Task: estimate the PBEsol result for ordered Sn₀.₃₇₅Si₀.₆₂₅ [I4̄2m].
Answer: E_f 0.12 eV atom⁻¹

Task: estimate the HSE06 result for NaAg3ZrS4 [P-43m].
Answer: computed band gap 2.46 eV

Task: estimate the PBEsol result for CaZn3SSe3 [P3m1].
Answer: reciprocal of the direction-averaged inverse hole effective mass 0.548 m₀

Q: What does LDA give for Au₂PtZn [P4mm] (fixed NiAu₂Zn cell)?
A: The density of states N(E) averaged over approximately EF ± 0.2 eV is 0.266 states/eV per atom and the average Fermi velocity is 9.800 10⁵ m/s.

Q: What does r²SCAN give for AuBa₂N [R3m] (remark: doubtful)?
A: The reciprocal of the direction-averaged inverse hole effective mass is 1.190 m₀.

Q: What does PBEsol give for C₃GeSn₂ [P3m1]?
A: The average electron effective mass is 0.13 m₀.

Q: What does r²SCAN give for La₂Mg [I4/mmm]?
A: The ρλ perpendicular to the c-axis is 10.68 10⁻¹⁶ Ω m² and the ρλ along the c-axis is 19.09 10⁻¹⁶ Ω m².

Q: What does DD-r²SCANH give for K2SeI4 [I4/mmm] (+1.12% shear strain between [001] and [110])?
A: The computed minimum direct energy gap is 3.217 eV.

Task: estimate the HSE06 result for wurtzite CSi (from an initial WZ structure).
Answer: computed minimum direct energy gap 5.087 eV
Experimentally, CSi (3C, F-43m) has a smallest direct gap of 6.0 eV (298 K).

Q: What does WC give for Cu₄ErIn [F4̄3m]?
A: The computed band gap is 0.00 eV.

Task: estimate the PBEsol+DMFT result for O₆Ru₂Sr [P3̄1m] (+0.8% biaxial strain parallel to (101̄0)).
Answer: largest screened d-shell local moment in the paramagnetic phase 0.813 μB, largest unscreened (instantaneous) d-shell local moment 1.862 μB and quasi-particle mass in units of the bare band mass 1.966

Q: What does SCAN give for ordered In₀.₈Al₀.₂P [Imm2] (remark: doubtful: it includes the strain energy of another functional's geometry)?
A: The E_f is -0.43 eV atom⁻¹.

Q: What does HSE06+BSE give for CuAu-ordered Ga₀.₅Al₀.₅N (at p = 10 GPa)?
A: The BSE refractive index at 589 nm is 2.353.

Task: estimate the PBEsol result for As₄BaNa₄Sr₃ [P4̄3m].
Answer: volume per atom 31.2 A^3/atom

Task: estimate the PBEsol result for AcAg₂BS₃Se [P1].
Answer: E_f -0.86 eV atom⁻¹

Task: estimate the r²SCAN result for FeSn₄ [I4/mmm].
Answer: density of states N(E) averaged over approximately EF ± 0.4 eV 0.526 states/eV per atom, VRH shear modulus G 50.46 GPa, Young's modulus (Voigt–Reuss–Hill average) 124.4 GPa, largest normal-mode wavenumber at the simulation cell's Brillouin-zone center 226.2 cm^-1, Hill-averaged Poisson ratio 0.233 and isotropic aggregate VP 4.333 km/s

Q: What does Stillinger-Weber (force field) give for zinc-blende GaN [F4̄3m] (-2% biaxial strain parallel to (110))?
A: The strain energy Es is 11.37 meV per atom and the mean in-plane stress σ∥ (positive = tensile) is -8.032 GPa.

Task: estimate the HSE06 result for O₄PtSr₂ [Cmmm] (fixed Ca₂PtO₄ cell).
Answer: mean NN distance 2.121 Å and average distance from the Sr site to its 6 nearest neighbors 2.357 Å

Task: estimate the SCAN+rVV10 result for AgAlS2 [P3m1] (-1% biaxial strain in the (10-10) plane).
Answer: strain energy Es 2.223 meV per atom and mean in-plane stress σ∥ (positive = tensile) -1.721 GPa

Q: What does MGGAC give for MgO₂V [C2/m] ([100] axis strained uniaxially by +1%)?
A: The net magnetic moment μ is 0.00 Bohr magnetons per atom.

Q: What does PBEsol give for AsRhTe [Pca2₁]?
A: The vt (polycrystal) is 3.042 km/s and the elastic Debye temperature θD is 374.1 K.

Task: estimate the rVV10 result for Ga₂GeLi [P4/mmm].
Answer: density of states N(E) averaged over approximately EF ± 0.2 eV 0.301 states/eV per atom

Q: What does r²SCAN give for La2Ti4CoIr3 [Amm2]?
A: The density is 9.439 g/cm^3, the mean NN distance is 2.642 Å, the lattice constant a is 6.047 Å, the unit cell dimension b is 6.053 Å, the unit-cell edge length c is 10.62 Å and the average nearest-neighbor distance around Ir (CN = 5) is 2.569 Å.

Task: estimate the HSE06 result for B₄NPSb₂ [R3m].
Answer: volume per atom 13.4 A^3/atom

Task: estimate the HSE06 result for O₂Ti [Pca2₁] (fixed HfO₂ cell).
Answer: computed band gap 3.49 eV
Experiment gives unstrained O2Ti (phase not stated) a band gap of 3.2 eV (bulk).

Q: What does r²SCAN give for AuMoZr₂ [P4/mmm]?
A: The density is 10.28 g/cm^3, the mean NN distance is 2.897 Å, the lattice constant a is 3.415 Å, the unit-cell edge length c is 6.583 Å and the average distance from the Zr site to its 14 nearest neighbors is 3.116 Å.

Q: What does LDA give for ordered Si₂.₅Ge₁.₅C [Cm]?
A: The density of states N(E) averaged over approximately EF ± 0.2 eV is 0.089 states/eV per atom.

Task: estimate the r²SCANh result for KLuPo₂ [P6₃/mmc].
Answer: computed minimum direct energy gap 2.415 eV

Q: What does PBEsol give for CuGaHg₂STe₃ [Cm] (+2.4% biaxial strain parallel to (001)) (remark: without LO-TO splitting)?
A: The maximum zone-center phonon frequency (no LO-TO splitting) is 277 cm^-1.

Q: What does r²SCAN give for GaAlNP [P3m1]?
A: The lattice constant a is 3.514 Å, the unit-cell edge length c is 5.800 Å, the density is 3.794 g/cm^3, the mean NN distance is 2.033 Å, the shortest P–neighbor distance in the first coordination shell is 2.262 Å and the maximum first-shell bond length around phosphorus is 2.336 Å.

Q: What does r²SCAN+SOC give for Ru2ZnAl3 [Cmmm]?
A: The E_f is -0.58 eV atom⁻¹.

Q: What does r²SCAN give for Cl₆Rb₂Se [Fm3̄m]?
A: The density is 3.023 g/cm^3, the mean NN distance is 2.668 Å, the lattice constant a is 10.05 Å and the average distance from the Se site to its 6 nearest neighbors is 2.414 Å.
When it is measured, the density is 3.07 g/cm³ (cubic I1_1) and a = 9.98 Å (K2PtCl6 type).